Calculated properties

With r²SCAN, we obtain for interstitial Ti in alpha-Ga2O3 in R-3c (remark: the guest may have taken a host atom's site) a nearest-neighbour Ti–O distance, charge state +4 of 1.82 Å. With RPBE on r²SCAN+rVV10 geometries, we obtain for a shorted capacitor of tetragonal (P4mm) BaTiO3 (001) between Fe(001) electrodes (17 cation planes thick, ending in BaO, bcc Fe strained to fit the film, abrupt single-domain model) (remark: the same calculation in r2SCAN+rVV10 missed its lab check; sensitive to the k-mesh; carriers spilled into the film in r2SCAN+rVV10, so barriers and fields reflect a pinned band edge, not the interface; includes any change in the interface's bonding) an electron barrier with polarization pointing away from the electrode minus that with it pointing toward the electrode of 0.02 eV. Calculations on wurtzite-type GaN with dysprosium substituted on 33.3% of the cation sites (stress-free, Ga32Dy16N48 SQS supercell, one configuration) with r²SCAN+rVV10 yield a mass density of 7.181 g/cm^3, an effective frequency of polar phonons polarised perpendicular to c of 484 cm^-1 and an effective polar phonon frequency along the c axis of 408 cm^-1. With ωB97M-V without VV10//ωB97X-D3(BJ), we obtain for gaseous NbOCl3 (name: trichlorooxoniobium) a total dipole moment of 1.01 D. With transition-state theory on rev-vdW-DF2//r²SCAN+rVV10, we obtain for the reaction Ru(EtCp)2 → C14H17Ru* + H* (by C-H scission, with the H going to the surface's O; Ru(EtCp)2 = bis(ethylcyclopentadienyl)ruthenium) on (2×2)-O/Ru(0001) with 1/4 ML of O at hcp sites (1.01 nm² slab cell, gas phase at 10 Pa) (remark: this method missed its lab check on sticking probabilities; a higher saddle may lie on the way; crowded by its periodic images; the product can fall back, so it assumes a further step that takes 1 s; the saddle covers only part of the step; with estimated vibrations) a log10 of the net turnover frequency in s⁻¹ at 150 °C, neglecting competing reactions of 0.3, a log10 of the net turnover frequency in s⁻¹ at 250 °C, neglecting competing reactions of -2.3, a log10 of the net turnover frequency in s⁻¹ at 350 °C, neglecting competing reactions of -4.2 and a log10 of the net turnover frequency in s⁻¹ at 450 °C, neglecting competing reactions of -5.5. With transition-state theory on rev-vdW-DF2//r²SCAN+rVV10, we obtain for HfCl4 adsorbed on a full inhibitor layer of benzoic acid (bound by PhCOOH + NH2* → C7H5O2* + NH3; 4.3 per nm²), less one molecule per cell, on amorphous Si3N4 with 4.3 NH2 and 4.3 NH per nm² (1.16 nm² cell) (remark: not checked against measurements; one patch of a glass that a learned potential made; the slab has a lower form; with estimated vibrations) an Arrhenius activation energy of molecular desorption at 250 °C of 0.40 eV, a log10 of the first-order rate constant for molecular desorption in s⁻¹ at 150 °C of 11.7 and a log10 of the first-order rate constant for molecular desorption in s⁻¹ at 250 °C of 12.6. With LDA on r²SCAN+rVV10 geometries, we obtain for a freestanding (100)-oriented ZrO2 thin film 6 cation layers thick, cut from the ferroelectric orthorhombic Pca2_1 phase (c as the polar axis, 1 O removed from each side per 26 Å² cell, 2 F added for every O removed) (remark: not checked against measurements) an E_surf (mean of both faces, relative to the crystal and free HF and H2O at 0 K) of -0.01 J m⁻², an E_form referenced to monoclinic P21/c bulk and free molecular HF and H2O at 0 K of 37.9 meV per cation, a parent-crystal ΔE vs. bulk monoclinic (P21/c) of 40.1 meV per cation, a reaction energy relative to the bare film per O replaced by 2 F, consuming HF and releasing H2O (negative if favorable) of -2.804 eV and an abs. face-to-face vacuum-level offset of 0.00 eV. With DD-PBE0 on r²SCAN+rVV10 geometries, we obtain for a rutile TiO2 supercell (16 formula units) containing 1 oxygen vacancy and 2 Al substituting for Ti (most stable configuration found, (110)-oriented film coherently strained on RuO2, Cm symmetry) (remark: not checked against measurements; the rutile cell can't hold a distortion that may lower it; for one orientation of the dopants) a theoretical band gap E_g of 3.47 eV.